{"formula": "monoclinic hafnium(IV) oxide", "case": "defect pair of an indium substitutional on hafnium and a tin substitutional on hafnium, charge 0, spin 1/2, about C1 symmetry, nucleus: O with 2 Hf at 2.14 to 2.22 Å and 1 In at 2.22 Å, with the most spin", "xc": "DD-PBE0 on HSE06 geometries", "remark": "a lower, rearranged state exists", "¹⁷O isotropic hyperfine coupling constant [MHz]": -43.5, "uniaxial hyperfine constant b of the oxygen-17 nucleus (A∥ = a + 2b) [MHz]": -121, "nuclear quadrupole coupling constant of ¹⁷O [MHz]": -13.8, "spin density integrated over the atom's Voronoi cell [electrons]": 0.818}
{"formula": "theta-aluminum(III) oxide", "sg": "C2/m, #12", "case": "defect pair of a nitrogen substitutional on oxygen and the hydrogen interstitial, charge +1, spin 1/2, on the O site with 3 Al at a mean 1.79 Å, about C1 symmetry, nucleus: O with 3 Al at 1.75 to 1.88 Å, 2.84 Å from the atom with the most spin", "xc": "DD-PBE0 on HSE06 geometries", "remark": "this charge is never the stable one", "¹⁷O isotropic hyperfine coupling constant [MHz]": -2.52, "uniaxial hyperfine constant b of the oxygen-17 nucleus (A∥ = a + 2b) [MHz]": -2.27, "nuclear quadrupole coupling constant of ¹⁷O [MHz]": 3.01, "spin density integrated over the atom's Voronoi cell [electrons]": 0.011}